First-principles data

PrRh2IrB2 (Cmmm)
functional: r²SCAN+rVV10
density: 11.47 g/cm³
energy above competing phases: 34 meV/atom
states at Fermi level: 0.47 per eV per atom

trigonal SnGe2Te3 (No. 156)
functional: rev-vdW-DF2
density: 6.15 g/cm³
energy above competing phases: 13 meV/atom

monoclinic Sb(SO4)Cl (No. 9)
functional: r²SCAN
density: 3.44 g/cm³
cohesive energy: 3.90 eV/atom

rhombohedral La4Th (No. 166)
functional: r²SCAN
density: 7.32 g/cm³
cohesive energy: 4.31 eV/atom

cubic Ta2MoTc (No. 225)
functional: r²SCAN
density: 14.17 g/cm³
energy above competing phases: 7 meV/atom
cohesive energy: 7.34 eV/atom
states at Fermi level: 0.56 per eV per atom

Rb3TeO3F3 (R3)
functional: r²SCAN
density: 4.26 g/cm³
energy above competing phases: -9 meV/atom
cohesive energy: 3.70 eV/atom

tetragonal ordered PdHg0.5Zn0.5 (No. 139)
functional: r²SCAN
density: 12.57 g/cm³
energy above competing phases: 61 meV/atom
cohesive energy: 2.89 eV/atom
states at Fermi level: 0.22 per eV per atom

B1 thorium monoantimonide
functional: r²SCAN
density: 9.07 g/cm³
energy above competing phases: -66 meV/atom
cohesive energy: 5.34 eV/atom
states at Fermi level: 0.74 per eV per atom

orthorhombic Li6NiZn2Si3 (No. 44)
functional: r²SCAN
density: 3.44 g/cm³
energy above competing phases: 23 meV/atom
cohesive energy: 2.91 eV/atom
states at Fermi level: 0.22 per eV per atom

orthorhombic TlNi2RhS4 (No. 42)
functional: GGA-PBEsol
density: 5.20 g/cm³
states at Fermi level: 0.60 per eV per atom

orthorhombic magnesium indium selenide (MgIn2Se4) (No. 74)
functional: r²SCAN+rVV10
density: 5.31 g/cm³
energy above competing phases: 10 meV/atom
cohesive energy: 3.47 eV/atom

orthorhombic Rb2BeSiO4 (No. 36)
functional: r²SCAN
density: 3.83 g/cm³
energy above competing phases: -14 meV/atom
cohesive energy: 5.30 eV/atom

monoclinic lutetium borate (LuBO3) (No. 12)
functional: r²SCAN
density: 6.18 g/cm³
energy above competing phases: 73 meV/atom
cohesive energy: 7.07 eV/atom
observed: LuBO3 (phase not stated): density 6.9 g/cm³

rhombohedral Sc2Cd6SnC (No. 166)
functional: GGA-PBEsol
density: 7.26 g/cm³
states at Fermi level: 0.49 per eV per atom

rhombohedral ordered Na0.25Li0.75F (No. 166)
functional: r²SCAN
density: 2.78 g/cm³
energy above competing phases: 32 meV/atom
cohesive energy: 4.25 eV/atom

orthorhombic CsRbI3 (No. 65)
functional: r²SCAN+rVV10
density: 3.74 g/cm³
cohesive energy: 2.52 eV/atom
states at Fermi level: 0.086 per eV per atom

orthorhombic lithium zinc silicate (Li2ZnSiO4) (No. 31)
functional: r²SCAN
density: 3.54 g/cm³
energy above competing phases: -36 meV/atom
cohesive energy: 5.08 eV/atom

tetragonal IrBe2B2 (No. 129)
functional: r²SCAN
density: 8.69 g/cm³
energy above competing phases: 579 meV/atom
cohesive energy: 5.22 eV/atom
states at Fermi level: 0.33 per eV per atom

orthorhombic Nd6Ti8O25 (No. 36)
functional: r²SCAN
density: 5.66 g/cm³
energy above competing phases: 45 meV/atom
states at Fermi level: 0.00 per eV per atom

tetragonal HfReN (No. 129)
functional: r²SCAN
density: 16.51 g/cm³
energy above competing phases: -9 meV/atom
cohesive energy: 7.52 eV/atom
states at Fermi level: 0.33 per eV per atom

tetragonal Li2Hg3PbBi4 (No. 123)
functional: GGA-PBEsol
density: 10.58 g/cm³
states at Fermi level: 0.35 per eV per atom

tetragonal HgGaAlSe4 (No. 82)
functional: r²SCAN+rVV10
density: 5.76 g/cm³
energy above competing phases: 18 meV/atom
cohesive energy: 3.31 eV/atom

ScMoO4 (C2/m)
functional: r²SCAN+rVV10
density: 4.27 g/cm³
energy above competing phases: 73 meV/atom
cohesive energy: 6.42 eV/atom

tetragonal Na2Sm3Hg2Tl2 (No. 139)
functional: r²SCAN
density: 8.65 g/cm³
states at Fermi level: 0.619 per eV per atom

I-copper tungsten sulfide
functional: r²SCAN+rVV10
density: 4.96 g/cm³
cohesive energy: 4.66 eV/atom

TaO2 (P-421m)
functional: r²SCAN+rVV10
density: 10.12 g/cm³
cohesive energy: 7.54 eV/atom
observed: TaO2 (phase not stated): density 10 g/cm³ (tetragonal)

monoclinic RbBa2LuSi2O8 (No. 15)
functional: r²SCAN
density: 5.52 g/cm³
energy above competing phases: -3 meV/atom
cohesive energy: 6.17 eV/atom

orthorhombic AgICl4 (No. 72)
functional: r²SCAN+D4
density: 3.82 g/cm³
energy above competing phases: 8 meV/atom

monoclinic WReTe2 (No. 6)
functional: r²SCAN+rVV10
density: 9.64 g/cm³
energy above competing phases: 85 meV/atom
cohesive energy: 5.39 eV/atom
states at Fermi level: 0.49 per eV per atom

trigonal Nd2ThC3 (No. 164)
functional: r²SCAN
density: 8.11 g/cm³
energy above competing phases: 293 meV/atom
states at Fermi level: 0.80 per eV per atom

tetragonal Zr2MoCd (No. 123)
functional: r²SCAN+rVV10
density: 8.10 g/cm³
energy above competing phases: 12 meV/atom
cohesive energy: 4.95 eV/atom
states at Fermi level: 0.80 per eV per atom

α-sodium metavanadate (No. 15)
functional: r²SCAN+rVV10
density: 3.02 g/cm³
energy above competing phases: -38 meV/atom
cohesive energy: 5.44 eV/atom
observed: density 2.91 g/cm³ (α, monoclinic, single crystal, directly measured)